Simulation summary

Mg3HgS4 (space group P-43m), S on Hg's site
functional: hybrid DFT (HSE06)
(0/-1) CTL above the VBM: 2.12 eV
(0/-1) CTL below the CBM: 0.86 eV
(-1/-2) CTL above the VBM: 2.29 eV
(-1/-2) CTL below the CBM: 0.69 eV

GeSnTe2 (space group R3m, No. 160), Sn-site Sb
functional: r2SCAN+rVV10 with HSE06 band edges
(0/-1) CTL above the VBM: 0.01 eV
(0/-1) CTL below the CBM: 0.27 eV

Al3GaN4 (space group P-43m, No. 215), Ga-site Mg
functional: DD-RSH-CAM
remark: further charges may be stable
(0/-1) CTL above the VBM: 1.37 eV
(0/-1) CTL below the CBM: 4.12 eV

BiI3 (space group P-31m, No. 162), Bi self-interstitial
functional: DD-RSH-CAM
remark: further charges may be stable
(+3/+1) CTL above the VBM: 1.93 eV
(+3/+1) CTL below the CBM: 1.35 eV
(+1/-1) CTL above the VBM: 1.95 eV
(+1/-1) CTL below the CBM: 1.32 eV

Cd3HgS4 (space group P-43m, No. 215), S vacancy
functional: r2SCAN+rVV10 with HSE06 band edges
(+2/0) CTL above the VBM: 0.88 eV
(+2/0) CTL below the CBM: 0.79 eV

Al7N8Sc (space group Cm, No. 8), Sc-site Mg
functional: r2SCAN with HSE06 band edges
remark: further charges may be stable
(0/-1) CTL above the VBM: 1.22 eV
(0/-1) CTL below the CBM: 4.13 eV

AlSnSbO6 (space group P-31c), interstitial H
functional: hybrid DFT (HSE06)
(+1/0) CTL above the VBM: 3.53 eV
(+1/0) CTL below the CBM: 0.03 eV

AlInN2 (space group I-42d, No. 122), In-site Mg
functional: DD-RSH-CAM
remark: further charges may be stable
(0/-1) CTL above the VBM: 0.90 eV
(0/-1) CTL below the CBM: 2.00 eV

BaLa2O5Pt (space group P4/mbm, No. 127), Pt vacancy
functional: hybrid DFT (HSE06)
(0/-2) CTL above the VBM: 0.43 eV
(0/-2) CTL below the CBM: 3.24 eV

β-Ga2O3, N–Al defect pair (N_{O}–Al_{Ga})
functional: PBE0
(+1/0) CTL above the VBM: 2.02 eV
(0/-1) CTL above the VBM: 2.93 eV

cation-ordered rock-salt Li3NbO4, O-site N, site 8c at 0.11 0.11 0.11
functional: r2SCAN with HSE06 band edges
remark: further charges may be stable
(+3/+2) CTL above the VBM: 1.45 eV
(+3/+2) CTL below the CBM: 4.06 eV
(+2/0) CTL above the VBM: 1.58 eV
(+2/0) CTL below the CBM: 3.93 eV
(0/-1) CTL above the VBM: 2.02 eV
(0/-1) CTL below the CBM: 3.50 eV

Ga5P3Se3 (space group Pmm2), Ga vacancy, site 1a at 0 0 0
functional: r2SCAN with HSE06 band edges
remark: further charges may be stable
(+1/-3) CTL above the VBM: 0.36 eV
(+1/-3) CTL below the CBM: 1.23 eV

cubic Sc2O3 (space group Ia-3), N on O's site next to a vacancy of Sc
functional: hybrid DFT (HSE06)
(+4/+2) CTL above the VBM: 1.11 eV
(+4/+2) CTL below the CBM: 4.59 eV
(+2/+1) CTL above the VBM: 2.31 eV
(+2/+1) CTL below the CBM: 3.39 eV
(+1/0) CTL above the VBM: 2.46 eV
(+1/0) CTL below the CBM: 3.23 eV

O9P2Th2 (space group Cmce, No. 64), O-site C, site 16g at 0.17 0.18 0.42
functional: DD-RSH-CAM
remark: further charges may be stable
(-1/-2) CTL above the VBM: 6.48 eV
(-1/-2) CTL below the CBM: 2.79 eV

AgBaLaSSe2 (space group Cmcm, No. 63), Ag vacancy
functional: hybrid DFT (HSE06)
(+1/-1) CTL above the VBM: 0.59 eV
(+1/-1) CTL below the CBM: 1.72 eV

Cd2MgTe4Zn (space group I-4, No. 82), Te-site N
functional: r2SCAN+rVV10 with HSE06 band edges
(0/-1) CTL above the VBM: 0.10 eV
(0/-1) CTL below the CBM: 2.04 eV

Ba2Bi2Mg (space group Cmc21, No. 36), Ba vacancy, site 4a at 0 0.03 0
functional: r2SCAN+rVV10 with HSE06 band edges
remark: further charges may be stable
(+2/-1) CTL above the VBM: 0.08 eV
(+2/-1) CTL below the CBM: 0.88 eV
(-1/-2) CTL above the VBM: 0.08 eV
(-1/-2) CTL below the CBM: 0.87 eV

CdZnSe2 (space group Pmn21), Cd vacancy
functional: hybrid DFT (HSE06)
remark: further charges may be stable
(+2/0) CTL above the VBM: 0.39 eV
(+2/0) CTL below the CBM: 1.46 eV
(0/-1) CTL above the VBM: 0.64 eV
(0/-1) CTL below the CBM: 1.21 eV
(-1/-2) CTL above the VBM: 0.67 eV
(-1/-2) CTL below the CBM: 1.18 eV

O5Se2Zn (space group Pbcn, No. 60), Zn self-interstitial
functional: r2SCAN with HSE06 band edges
remark: further charges may be stable
(+2/0) CTL above the VBM: 2.13 eV
(+2/0) CTL below the CBM: 2.28 eV

RbBiCr4O14 (space group P21/c), Bi on Rb's site
functional: r2SCAN with HSE06 band edges
remark: further charges may be stable
(+2/+1) CTL above the VBM: 2.21 eV
(+2/+1) CTL below the CBM: 1.21 eV

PdSe (space group P42/mbc, No. 135), Se-site Br, site 16i at 0.11 0.82 0.22
functional: r2SCAN with HSE06 band edges
remark: further charges may be stable
(+1/0) CTL above the VBM: 0.91 eV
(+1/0) CTL below the CBM: 0.01 eV

MgNb2O6 (space group Pbcn), W on Nb's site
functional: hybrid DFT (HSE06)
remark: further charges may be stable
(+1/0) CTL above the VBM: 3.86 eV
(+1/0) CTL below the CBM: 1.45 eV
(0/-1) CTL above the VBM: 4.57 eV
(0/-1) CTL below the CBM: 0.74 eV
(-1/-3) CTL above the VBM: 4.80 eV
(-1/-3) CTL below the CBM: 0.51 eV

Sr4Se3S (space group P4/mmm), N on Se's site, site 2g at 0 0 0.25
functional: hybrid DFT (HSE06)
(+1/0) CTL above the VBM: 0.57 eV
(+1/0) CTL below the CBM: 2.53 eV
(0/-1) CTL above the VBM: 1.56 eV
(0/-1) CTL below the CBM: 1.55 eV

C6H4CsNO3 (space group P21/c), N vacancy
functional: DD-RSH-CAM
(+1/0) CTL above the VBM: 2.33 eV
(+1/0) CTL below the CBM: 3.24 eV
(0/-1) CTL above the VBM: 3.84 eV
(0/-1) CTL below the CBM: 1.74 eV

m-HfO2, Ca–C defect pair (Ca_{Hf}–C_{O})
functional: hybrid DFT (HSE06)
remark: the host may rearrange around C_O–Ca_Hf(+4)
(+4/+2) CTL above the VBM: 2.49 eV
(+4/+2) CTL below the CBM: 3.20 eV

orthorhombic O5TiY2 (space group Pnma, No. 62), Y-site Mg, site 4c at 0.12 0.25 0.22
functional: r2SCAN with HSE06 band edges
(0/-1) CTL above the VBM: 1.25 eV
(0/-1) CTL below the CBM: 3.94 eV

Al3GaO6 (space group P-1, No. 2), Al vacancy, site 2i at 0.32 0.08 0.68
functional: hybrid DFT (HSE06)
remark: further charges may be stable
(-2/-3) CTL above the VBM: 2.22 eV
(-2/-3) CTL below the CBM: 3.58 eV

Y3Au3Sb4 (space group I-43d), C on Sb's site
functional: r2SCAN with HSE06 band edges
remark: further charges may be stable
(+1/-1) CTL above the VBM: 0.72 eV
(+1/-1) CTL below the CBM: 0.25 eV

CuOSeY (space group P4/nmm, No. 129), Y antisite on the Cu site
functional: r2SCAN with HSE06 band edges
(-1/-2) CTL above the VBM: 2.12 eV
(-1/-2) CTL below the CBM: 0.31 eV
(-2/-3) CTL above the VBM: 2.40 eV
(-2/-3) CTL below the CBM: 0.03 eV

Cd3S2Se (space group Fdd2, No. 43), S self-interstitial
functional: r2SCAN+rVV10 with HSE06 band edges
(+1/0) CTL above the VBM: 0.42 eV
(+1/0) CTL below the CBM: 1.47 eV

As2Ba2Mg (space group Cmc21, No. 36), Ba self-interstitial
functional: r2SCAN+rVV10 with HSE06 band edges
remark: further charges may be stable
(+2/+1) CTL above the VBM: 1.25 eV
(+2/+1) CTL below the CBM: 0.21 eV

zircon-type YAsO4 (space group I41/amd), Y on As's site
functional: DD-RSH-CAM
(+4/+3) CTL above the VBM: 1.52 eV
(+4/+3) CTL below the CBM: 6.63 eV
(-1/-2) CTL above the VBM: 4.03 eV
(-1/-2) CTL below the CBM: 4.12 eV